DFT results

| Formula | Symmetry | System | Method | Remark | Result |
|---|---|---|---|---|---|
| La$_{7}$Ir$_{3}$ | #186 | r2SCAN structure | r2SCAN | - | average Fermi velocity 2.28 ×10⁵ m/s |
| gas-phase dissociative electron attachment e⁻ + AlMe(NHMe) → Al(NHMe) + CH3⁻ | - | - | r2SCAN-D4//ωB97X-D3(BJ) | not checked against measurements | E$_{th}$ (thermochemical, 0 K) 1.93 eV |
| clean Ru(0001) | - | C atom (in C14H16Ru; bonded to 3 C and Ru; one of 2 alike) of reacted Ru(EtCp)2 (split into C14H16Ru (on Ru) and 2 × H (on Ru)), coverage 0.99 per nm² | r2SCAN ΔSCF on r2SCAN+rVV10 geometries | not checked against measurements; other products may be lower | initial-state part of the C 1s shift (relative to C bonded to 3 C and Ru in gaseous Ru(EtCp)2, after adding the adsorbate-free surface's work function) 1.96 eV |
| gas-phase reaction ReCp(CO)2(PEt3) → ReCp(CO)(PEt3) + CO | - | - | PBE0-D3(BJ) | - | reactant Re-C distance to the leaving group 1.887 Å; Wiberg-Mayer bond order to the leaving group (total) 1.27; relaxed force constant of the bond that breaks 426 N/m; Bader fragment charge of the leaving ligand before dissociation -0.42 e; vertical electronic dissociation energy (unrelaxed fragments) 373 kJ/mol |
| clean (100) surface of NiO | - | etch step *OH + *OH → *O + H2O(g) (H2O forming from OH and a neighbouring OH; once the site has reacted with 2 HCl), 1.38 nm² cell | r2SCAN+rVV10 | no Hubbard U | O-H separation at the saddle point (bond formed in the reaction) 1.00 Å; r(O-H) at the TS, bond broken 1.77 Å; O–Ni separation at the saddle point (shortest of 3 bonds broken in the reaction) 2.07 Å; O–Ni separation at the saddle point (longest of 3 bonds broken in the reaction) 2.99 Å; lower limit of the imaginary vibrational frequency at the transition state 169 cm-1 |
| a-InGaZnO (In:Ga:Zn = 1:1:2) | - | O atom (of a hydroxyl; neighbours In at 2.17 Å (which has 5 O), Zn at 2.26 Å (6 O), In at 2.27 Å (5 O); H at 0.971 Å; 0.97 Å from the defect) at interstitial H (charge +1; as a hydroxyl; nearest metals In at 2.5 Å, In at 2.6 Å, Zn at 2.7 Å, In at 2.8 Å and Zn at 2.8 Å), 1 eV broadening, energy scale calibrated to ZnO's measured peak | r2SCAN with half a core hole | such values missed their lab check; a learned potential made the glass | rising-edge energy at 0.25 Mb in the O K-edge absorption spectrum 533.34 eV; center of gravity of the O K-edge absorption from 528 to 548 eV 539.71 eV; location of the 1st of 2 maxima in the O K-edge absorption cross-section 535.6 eV; energy position of oxygen K-edge XANES peak 2 of 2 540.0 eV |
| non-crystalline Ga-Zn oxide of metal composition Ga:Zn = 1:2 | - | O atom (bonded to 2 Ga and 1 Zn; 2.01 Å from the defect) at interstitial H (charge +1; as a hydroxyl; nearest metals Zn at 2.5 Å, Zn at 2.7 Å, Zn at 2.8 Å, Ga at 2.8 Å and Ga at 3.1 Å) | LAK on r2SCAN geometries | such values missed their lab check; a learned potential made the glass; includes a lasting rearrangement of the glass | ¹⁷O QCC (C_Q) 3.70 MHz |
| N on O's site in amorphous In-Ga-Zn oxide (In:Ga:Zn = 1:4:1) | - | at an O site originally bonded to Ga at 1.83 Å, Ga at 1.87 Å, In at 2.25 Å | r2SCAN | a learned potential made the glass; not checked against measurements, and a related check on crystals missed; a single hole may be bound too weakly; one site in one model | trap depth E$_{c}$ − E$_{t}$ (+1/0) 1.52 eV; trap depth E$_{c}$ − E$_{t}$ (0/-1) 0.48 eV; trap level E$_{t}$ − E$_{v}$ (+1/0) 0.56 eV; trap level E$_{t}$ − E$_{v}$ (0/-1) 1.60 eV |